In-Ga-O in the amorphous phase (In:Ga at. ratio 3:1), In atom (bonded to 5 O; 3.50 Å from the defect) at an O vacancy (charge 0; the missing O was bonded to 3 In and 1 Ga; nearest metals Ga at 1.6 Å, In at 2.0 Å, In at 2.3 Å, In at 2.7 Å and Ga at 3.4 Å)
functional: DFT-r2SCAN
remark: not checked against measurements; a learned potential made the glass; it may ionize in a larger cell; with the core hole its sign may differ
initial-state In 1s binding-energy shift (relative to its element's mean in the defect-free film): 0.01 eV
initial-state In 1s binding-energy shift (relative to the same atom without the defect): 0.03 eV

bare Cu(111), band of the skeletal bend at C bonded to Mo and O (mixed with the skeletal bend at Mo bonded to five C and four Cu; the 3rd highest in wavenumber of 3 such; 3 modes per cell) at the reacting site after the step Mo(CO)6 → Mo(CO)5* + CO*, 0.9 nm² cell
functional: r2SCAN+rVV10
remark: such values missed their lab check in r2SCAN+rVV10; the product may have lower forms
harmonic wavenumber of the band's lowest mode: 342 cm-1
harmonic wavenumber of the band's highest mode: 369 cm-1

amorphous In-Ga-Zn oxide (In:Ga:Zn = 2:1:1), O atom (bonded to 3 In and 1 Ga; 2.69 Å from the defect) at an O vacancy with one H 2.3 Å away (charge -1; as H on metal; the missing O was bonded to 1 In and 2 Ga; the metals nearest to the vacant site are Ga at 1.7 Å, In at 1.7 Å, Ga at 2.2 Å, Zn at 3.2 Å and In at 3.2 Å)
functional: HSE06 on r2SCAN geometries
remark: such values missed their lab check; a learned potential made the glass; it may ionize in a larger cell; metals trap two of the electrons, and in HSE06 such forms are almost never as stable as charge +1
quadrupole coupling C_Q of ¹⁷O: 3.51 MHz

reaction Sc(Me-amd)Cp2* → Sc(cyclo[CCHCHCHCH])(Me-amd)(Cp)* + H* on Al/Sc-terminated Al3Sc(111) precovered with 10.3 Sc per nm², 2.03 nm² cell, Me-amd: N,N'-dimethylacetamidinate
functional: harmonic transition-state theory on r2SCAN+rVV10//rev-vdW-DF2
remark: the same calculation in rev-vdW-DF2 missed its lab check on clean surfaces' barriers; the barrier may be far too high, as the path may not begin at the reactant's lowest pose; the surface itself rearranges; the program warned about an electronic state; the barrier may be far too high, as the top wasn't joined to the reactant; no saddle, as the path falls straight to the products; may be too fast, as any rise to the separated fragments isn't counted
log10 of the reaction probability per collision from the gas (300 °C): 0.0

an extra Sb atom in amorphous sp²-bonded BN, Fermi level at mid-gap
functional: DD-PBE0 on r2SCAN geometries
remark: not checked against measurements; the glass is a bond-switching model; the guest binds to a flaw of the glass in some cells
most stable charge state: 0.00 e

lone Pd ad-atom on Mo(100)
functional: DFT-PBEsol
distance to the nearest Mo atom (at its lowest site): 2.65 Å
height above the clean surface's outermost atom (at its lowest site): 1.28 Å
Bader charge (at its lowest site): -0.75 e
magnitude of its Hirshfeld spin moment (at its lowest site): 0.00 μB

Si(001)-2×1 without spectator adsorbates, band of the Si-H stretch of SiH bonded to Ge and two Si (one mode per cell) at the reacting site after the step SiH2* → SiH* + H* (bridging neighbouring atoms of two dimers in one row (Ge and Ge)), lateral cell size 2.4 nm²
functional: DFT-PBEsol
remark: the product may have lower forms
mean length of the stretching bonds: 1.507 Å

bulk MnCl2 crystal (R-3m), etch reaction MnCl2(s) + H2O(g) → MnCl(OH)(g) + HCl(g)
functional: rev-vdW-DF2//r2SCAN+rVV10
remark: only r2SCAN+rVV10 has a lab check's verdict
overall reaction energy per atom removed: 2.67 eV

the gas-phase protolysis GeCl4 + CH3CH(CH3)OH → GeCl3OCH(CH3)2 + HCl
functional: transition-state theory with Eckart tunneling on PBE0-D3(BJ)//ωB97X-D3(BJ)
remark: the same calculation in ωB97M-V missed its lab check on rates
log10 of the rate constant in cm³ molecule⁻¹ s⁻¹ (100 °C, high-pressure limit): -23.0
log10 of the rate constant in cm³ molecule⁻¹ s⁻¹ (200 °C, high-pressure limit): -21.3
log10 of the rate constant in cm³ molecule⁻¹ s⁻¹ (300 °C, high-pressure limit): -20.2
log10 of the rate constant in cm³ molecule⁻¹ s⁻¹ (400 °C, high-pressure limit): -19.5

In-Zn-O in the amorphous phase (In:Zn at. ratio 1:3), O atom (bonded to 3 Zn; to 4 Zn without the defect; 2.90 Å from the defect) at an O vacancy with one H 3.4 Å away (charge -1; as H on metal; the missing O was bonded to 4 Zn; the metals nearest to the vacant site are In at 1.8 Å, Zn at 1.9 Å, Zn at 1.9 Å, Zn at 2.7 Å and Zn at 3.1 Å)
functional: DFT-r2SCAN
remark: not checked against measurements; a learned potential made the glass; it may ionize in a larger cell; metals trap two of the electrons, and in HSE06 such forms are almost never as stable as charge +1; without the cell's charged background, about 0.2 eV higher per unit of positive charge; with the core hole its sign may differ
initial-state O 1s binding-energy shift (relative to its element's mean in the defect-free film): -0.38 eV
initial-state O 1s binding-energy shift (relative to the same atom without the defect): -0.40 eV

reaction Hf(N(CH3)2)3Cp(g) + 6 SiH2Cl2(g) → HfSi(s) + 2 SiHCl3(g) + 3 SiCl2(g) + 4 C2H4(g) + 3 HCN(g) + 7 H2(g)
functional: r2SCAN+rVV10//rev-vdW-DF2
remark: this method missed its lab check, putting depositions too far uphill
electronic reaction energy: 14.07 eV
reaction free energy with each gas at 1 bar (200 °C): 4.78 eV
reaction free energy with each gas at 1 bar (300 °C): 3.11 eV
reaction free energy with each gas at 1 bar (400 °C): 1.43 eV

free-standing rs-GaN(110) (bulk space group Fm-3m, thickness of 10 cation layers), 2×2 slab, coverage of 3 H2O per 50 Å² on each face
functional: r2SCAN on r2SCAN+rVV10 geometries
remark: the same calculation in r2SCAN+rVV10 missed its lab check; the film's outer layers changed phase; the bare film is only metastable
energy change from the bare film (per H2O taken up, negative if favorable): -3.687 eV

m-Hf0.5Zr0.5O2 (110) slab in vacuum (P21/c, 8 cation layers), alternate-plane Hf/Zr ordering, N-for-O substitution at 1 × (2 for 3) per 38 Å² of each face
functional: HSE06 on r2SCAN+rVV10 geometries
remark: not checked against measurements; the k-mesh can miss a band edge
ionisation energy (face with the higher vacuum level): 5.64 eV
ionisation energy (face with the lower vacuum level): 5.31 eV
electron affinity (face with the higher vacuum level): 1.76 eV
electron affinity (face with the lower vacuum level): 1.42 eV
calculated band gap (counting any surface states): 3.88 eV

DMAS adsorption on bare InAs(110), 0.64 intact molecules per nm²
functional: r2SCAN+rVV10
shortest bond from adsorbate N to surface In: 2.41 Å
largest change in Si-N bond length on adsorption: 0.075 Å
largest change in C-N bond length on adsorption: 0.026 Å
largest change in Si-H bond length on adsorption: -0.013 Å

Sb2Te3, recoiling Te atom, quintuple-layer tetradymite, 3 bonded Sb, 140 atoms at 0 K with the r2SCAN+rVV10 lattice, PKA direction roughly 3° from [0001], 53° from pointing at a bonded neighbour, its line passing 2.3 Å from the Te atom 3.8 Å ahead, a single 11.9 eV recoil event
functional: PBEsol on r2SCAN geometries
remark: not checked against measurements
energy stored in the relaxed damage: 0.99 eV

gaseous NbF4, name: niobium tetrafluoride
functional: binary-encounter-Bethe (BEB) theory on G0W0 levels//ωB97X-D3(BJ)
remark: not checked against measurements
electron-impact ionization rate coefficient (Maxwellian electrons, kT = 2 eV): 9.2e-17 m³/s
electron-impact ionization rate coefficient (Maxwellian electrons, kT = 3 eV): 7.8e-16 m³/s
electron-impact ionization rate coefficient (Maxwellian electrons, kT = 5 eV): 6.2e-15 m³/s
electron-impact ionization rate coefficient (Maxwellian electrons, kT = 10 eV): 4.1e-14 m³/s

zeta-Nb2O5, point defect N_i
functional: DFT-HSE06
remark: this charge state isn't settled
distance from the N atom to its nearest neighbour, O (charge +3): 1.25 Å
distance from the N atom to its nearest neighbour, O (charge 0): 1.27 Å
distance from the N atom to its nearest neighbour, O (charge -1): 1.29 Å
distance from the N atom to its nearest neighbour, Nb (charge -3): 2.10 Å

AlAs (F-43m), biaxial tension, εxx = εyy, σzz = 0, z ⊥ (110)
functional: DFT-r2SCAN
distance between the Al-As neighbours that the load stretches most (at 22% biaxial strain): 3.058 Å

decomposition of HCOOH* into COOH* and H* over Rh(111) with MeCp preadsorbed at 1.9 × 10¹⁴ cm⁻², simulation cell of 1.57 nm² in the surface plane
functional: rev-vdW-DF2
remark: this method missed its lab check on clean surfaces' barriers; the clean surface's cell may differ in width; the clean surface's value is doubtful
energy of the transition state less that on the clean surface, both relative to the gas: 0.03 eV

an extra Ge atom in amorphous Ta39Al14N47, relaxed from the largest voids, mean over sites
functional: RPBE on r2SCAN geometries
remark: not checked against measurements; a learned potential made the glass
solution energy (against bulk Ge): 2.25 eV

Si vacancy near the interface of Al2O3 on the (0001) face of 4H-SiC, in 4H-SiC at 0.8 Å from interface 1, the Si-face (0001) side contacting Al2O3, (3C, 1O)-coordinated site
functional: HISS
remark: one site in one model; the defect moves or rebonds away from this site; includes a wider rearrangement of the stack; a broken-symmetry spin state; the same calculation in HSE06 missed its lab check
effective correlation energy U (charge 0): -1.24 eV
effective correlation energy U (charge -1): 0.97 eV

rutile (TiO2), (F_O–F_O) defect complex, charge +1, spin 1/2, about C1 symmetry, nucleus: F with 3 Ti at 2.12 to 2.14 Å, part of the defect, 4.06 Å from the atom with the most spin
functional: DD-PBE0 on HSE06 geometries
remark: this charge is never the stable one
isotropic ¹⁹F hyperfine coupling a: -0.02 MHz
axial ¹⁹F hyperfine coupling b (A∥ = a + 2b): 0.69 MHz
net spin on the atom (in its Voronoi cell): 0.000 electrons

an extra Mo atom in amorphous CaMgSi2O6, charge +2, Fermi level at mid-gap, mean over cells' lowest sites
functional: HSE06 on r2SCAN geometries
remark: not checked against measurements; a learned potential made the glass
solution energy (against a free Mo atom): -3.84 eV

IrSi (Pnma), Cl trapped at a vacancy of Si, Cl neighbouring 6 Ir and 2 Si, vacancy creation included, Cl from HCl precursor giving off H2, Si removed to its elemental phase
functional: PBEsol on rescaled r2SCAN geometries
remark: not checked against measurements
solution energy (without zero-point energy): 4.69 eV
solution energy (with zero-point energy from r2SCAN): 4.68 eV

bare Ag(111), ordered monolayer of the phosphonic acid C4H11O3P (R-PO(OH)2 → RPO3* + H2, R = butyl), 4.63 molecules per nm², 1 per cell
functional: optB88-vdW on rev-vdW-DF2 geometries
remark: this kind of calculation missed its lab check; such changes were mostly too negative; noisy by about 0.05 eV
change in work function on coating: 0.48 eV

monoclinic HfO2 (P21/c), (Ca_Hf–Nb_Hf) defect complex, charge -2, spin 1/2, about C1 symmetry, nucleus: Nb with 7 O at 1.95 to 2.27 Å, part of the defect and with the most spin
functional: PBEsol on HSE06 geometries
remark: transition-metal guests' couplings missed their lab check; the orbital term is left out, and may be large
axial ⁹³Nb hyperfine coupling b (A∥ = a + 2b): -90.4 MHz

bare wz-ZnO(10-10) surface, reaction SiH3(NiPr2) → SiH3* + NiPr2* (dissociative adsorption), 1.34 nm² slab cell
functional: rev-vdW-DF2//r2SCAN+rVV10
remark: not checked against measurements
adsorption energy before reaction (negative if bound): -0.92 eV

monoclinic ZrO2, (N_O–Y_Zr) defect complex, charge state +4, 3-fold coordinated O site, C1 symmetry
functional: DFT-r2SCAN
remark: the structure may be metastable in r2SCAN
mean distance from N to 2 O neighbours (for the defect's N): 1.263 Å
net spin moment: 0 μB

Al on Si's site with added H near the interface of nitrided SiO2 on the polar faces of 4H-SiC, 0.5 Å into 4H-SiC from interface 1, Si face (0001) of 4H-SiC against nitrided SiO2
functional: DFT-r2SCAN
remark: one site in one model; its depth differs with its charge; this method missed its lab check
N-H bond length (charge state 0): 1.024 Å
harmonic N-H stretch wavenumber (charge state 0): 3406 cm-1
anharmonic N-H stretch wavenumber (charge state 0): 3260 cm-1
harmonic N-D stretch wavenumber (charge state 0): 2489 cm-1
anharmonic N-D stretch wavenumber (charge state 0): 2410 cm-1

a Ga vacancy near the interface of SiO2 on the polar faces of Al0.25Ga0.75N, 5.8 Å into the Al0.25Ga0.75N from interface 1, the metal face, (0001), of Al0.25Ga0.75N against SiO2, at a site bonded to 4 N
functional: DFT-r2SCAN
remark: one site in one model; the defect moves or rebonds away from this site; a broken-symmetry spin state; the same calculation in HSE06 missed its lab check
effective correlation energy U (charge +1): 0.47 eV

Ga-Zn-O in the amorphous phase (Ga:Zn at. ratio 1:1), O atom (bonded to 1 Ga and 3 Zn at 1.87 to 2.14 Å), melt-quench model no. 3, without defects
functional: DFT-r2SCAN
remark: such values missed their lab check; a learned potential made the glass
quadrupole coupling C_Q of ¹⁷O: 2.93 MHz
field-gradient asymmetry η: 0.86

interstitial H near the interface of amorphous HfO2 on amorphous SiO2, 0.8 Å into the amorphous HfO2 from interface 1, bonded to 1 O at charge +1, bonded to 2 Hf at charge -1, Fermi level at the VBM of amorphous HfO2, against H2 molecules
functional: DFT-r2SCAN
remark: one site in one model; not checked against measurements
formation energy (charge +1): -2.16 eV
formation energy (charge -1): 3.46 eV